First-principles data

fluorinated In2O3(111) in the bixbyite structure, with 3.4 bridging F nm⁻², after replacing 0.6 O nm⁻² by 2 F each, reaction O(surface) + F2(g) → 2 F(surface) + 1/2 O2(g), 1.78 nm² slab cell by rev-vdW-DF2//r2SCAN+rVV10 (remark: not checked against measurements) -> mean reaction energy (from zero up to this coverage) -4.28 eV
3-atom antimony cluster on the (111) surface of silicon, each top Si atom capped by one H, lowest-energy structure found, unreacted with the surface by rev-vdW-DF2 (remark: the same calculation in r2SCAN+rVV10 missed its lab check; rests on an intact structure that is metastable against reacting with the surface) -> binding energy per atom against isolated adatoms (positive if bound) 1.84 eV, energy to detach one atom as an isolated adatom 2.33 eV, binding energy per atom against free atoms (positive if bound) 2.03 eV
adsorbed Al(CH3CH(CH2)CH3)3 on the aluminum-terminated (110) surface of Al3Ta by rev-vdW-DF2 (remark: this method missed its lab check; some starts fell apart, so it may be short-lived) -> adsorption energy (negative if bound) -1.21 eV, formation energy (against Al(s), CH4(g) and H2(g)) 6.60 eV
Si2H6/θ-TaN(0001), bare Ta termination, adsorbed as the whole molecule, 1.12 per square nanometre by r2SCAN+rVV10 (remark: this method missed its lab check; partly dissociated, with a bond stretched by over 18%; the surface is metastable, as it has a lower form; at best metastable, as a reacted form is lower in r2SCAN+rVV10) -> adsorption energy (negative if bound) -5.91 eV
gas-phase reaction CrCp2 → CrCp + Cp by a collision-limit estimate on ωB97M-V//PBE0-D3(BJ) (remark: not checked against measurements; a ground state's spin is unsure) -> log10 of an upper bound on the high-pressure rate constant in s⁻¹ (200 °C) -20.8, log10 of an upper bound on the high-pressure rate constant in s⁻¹ (300 °C) -13.6, log10 of an upper bound on the high-pressure rate constant in s⁻¹ (400 °C) -8.6
gas-phase reaction GeCl3(OtBu) → GeCl2(OtBu) + Cl by a collision-limit estimate on ωB97M(2)//PBE0-D3(BJ) (remark: not checked against measurements) -> log10 of an upper bound on the high-pressure rate constant in s⁻¹ (200 °C) -24.8, log10 of an upper bound on the high-pressure rate constant in s⁻¹ (300 °C) -17.4, log10 of an upper bound on the high-pressure rate constant in s⁻¹ (400 °C) -12.3
solid Zn2(C5H11N2)4 (C5H11N2 has SMILES C=C(C)[N-]N(C)C), P21 molecular crystal, primitive cell of 2 formula units by rev-vdW-DF2 -> density 1.326 g/cm³, lattice constant along the unique axis 8.825 Å
gas-phase reaction HfCpCl3 + Si(NH2)4 → Hf(NHSi(NH2)3)Cl3 + CpH, second reactant: a molecular model of an amino group; surface modeled: silicon nitride by CCSD(T)//ωB97X-D3(BJ) (remark: not checked against measurements; the pair has a much lower bound form, so the molecule may stay on the site instead; the new group bends back onto the metal, which a surface may not allow) -> reaction enthalpy at 298 K 10.9 kJ/mol
zircon-type hafnium orthosilicate, V_Hf center, lowest-energy structure taken separately for each charge by HSE06 hybrid DFT (remark: a doubtful state; an unsure charge correction; not checked against measurements) -> pressure coefficient of the transition level's height above the valence band (-2/-4) 19 meV/GPa, pressure coefficient of the transition level's depth below the conduction band (-2/-4) 6 meV/GPa
intermediate in the aqueous cleavage of the Si-N bond of Si(CH2SiH3)(OH)2-NHSiH3 (a cluster model of SiCN) by HF with H3O⁺, 3 further explicit waters, etchant at 1 mol/L, its parts already together, associative path; at this point: adduct by B3LYP-D4/C-PCM -> Si-N distance (bond to the leaving group) 2.041 Å, Si-F distance (new bond) 1.705 Å, angle between the new bond and the bond to the leaving group 174 degrees
copper (Cu) [Fm-3m], self-supporting film (orientation (110), thickness 0.88 nm), 7 ML thick by RPBE on rescaled r2SCAN geometries (remark: this method missed its lab check on elements' work functions) -> work function 4.15 eV
free-standing Hf0.5Zr0.5O2 slab (parent phase: polar orthorhombic Pca21, orientation: (001), cation layers: 7), c-axis bulk polarization, alternating hafnium and zirconium planes, uncovered surfaces, face polarity assigned as cut by one-shot HSE06 on r2SCAN+rVV10 orbitals and geometries (remark: not checked against measurements; the film left that phase as it relaxed, and what it became depends on the search) -> excess energy per surface area (mean of both faces, relative to the crystal) 1.457 J/m², energy relative to the bulk monoclinic (P21/c) phase 410.3 meV per cation